NaCd4As3 (No. 166) by DFT (r2SCAN) -> net magnetic moment μ 0.00 μB/atom
NiBi2Se (No. 166) by DFT-PBEsol -> net magnetic moment μ 0.00 μB/atom
CaCO3 (No. 160) by DFT (r2SCAN) -> net magnetic moment μ 0.00 μB/atom
K2ZnO2 (No. 72) by hybrid DFT (HSE06) -> net magnetic moment μ 0.00 μB/atom
Ba3Ti2GeO9 (No. 164) by DFT (r2SCAN) -> net magnetic moment μ 0.00 μB/atom
fluorite-type MgF2 by DFT (r2SCAN) -> net magnetic moment μ 0.00 μB/atom
Li2PdPt (No. 194) by DFT (r2SCAN) -> net magnetic moment μ 0.00 μB/atom
cubic perovskite CsCaCl3 (Pm-3m) by r²SCAN+rVV10 -> net magnetic moment μ 0.00 μB/atom
Li3(N3)2Cl (C2/m) by r²SCAN+rVV10 -> net magnetic moment μ 0.00 μB/atom
BaGa2PH2 (No. 12) by DFT (r2SCAN) -> net magnetic moment μ 0.00 μB/atom
Cs2Sn2S5 (No. 15) by r²SCAN+rVV10 -> net magnetic moment μ 0.00 μB/atom
K2PtCl6-type Rb2TeCl6 by r²SCAN+rVV10 -> net magnetic moment μ 0.00 μB/atom